Computed values

Within HSE06 hybrid DFT, the (0001) surface of Zr6Ti12O (R-3m) (9.6 Å film) is found to have a calculated band gap of 0.0 eV.
Al2O3 (No. 6) was studied in HSE12s, where its calculated widest gap near the Fermi level equals 6.752 eV and its calculated gap between filled and empty levels equals 6.752 eV. In experiments on Al2O3 (phase not stated), the band gap is 9.2 eV.
a NaAg2Cl3(100) slab (No. 139) (3.9 Å thick) was studied in HISS, where its calculated smallest direct gap equals 4.362 eV.
Within r2SCAN meta-GGA, an ordered Cr2In0.5Al0.5C(11-20) slab (No. 187) (7.2 Å thick) (remark: doubtful) is found to have a work function of 4.1 eV.
An Ag_{Cu} center in CeCu2In (No. 225) (1 out of 16) was studied in HSE06 hybrid DFT, where its density of states within about 0.4 eV of the Fermi level equals 0.299 states/eV per atom.
Within r2SCAN+D3(BJ), an atomically thin sheet of HfVS2Se2 (No. 6) (1L nanosheet) is found to have a cleavage energy of 0.4 J/m2.
Within HISS, ordered CdS0.2Se0.8 (No. 119) is found to have a calculated smallest direct gap of 1.957 eV.
The (11-20) surface of Ti4ZnGeC2 (P-6m2) (4.6 Å film) was studied in r2SCAN meta-GGA, where its surface energy equals 2.4 J/m2.
Within BEEF-vdW, an atomically thin sheet of HfSeHBr (No. 160) (1L nanosheet) (remark: doubtful: it includes the strain energy of another functional's geometry) is found to have a formation energy of -1.1 eV/atom.
a Ba2GaAsP(100) slab (No. 59) (8.6 Å thick) was studied in WC, where its ionization potential equals 3.7 eV.
an YBiSe(100) slab (No. 129) (8.4 Å thick) was studied in HSE06 hybrid DFT, where its calculated band gap equals 0.9 eV.
A S_{Cl} center in a sheet of Y2GeCl2 (1 out of 14) was studied in HSE06 hybrid DFT, where its calculated widest gap near the Fermi level equals 0.460 eV and its calculated gap between filled and empty levels equals 0.000 eV.